First-principles data

Compound & System & Functional & Remark & Longitudinal surface stress along the 5.09 Å edge of the surface cell (negative if compressive) [N/m] & Surface stress perpendicular to the 5.09 Å cell edge (tensile positive) [N/m] & Magnitude of the surface stress f$_{xy}$ (x along the 5.09 Å cell edge) [N/m] \\
\hline
substrate-free HfO$_2$ film 4 cation layers thick, cut parallel to the (001) plane of the monoclinic P21/c crystal & bare & r2SCAN+rVV10 & not checked against measurements & 2.99 & 4.17 & 5.77 \\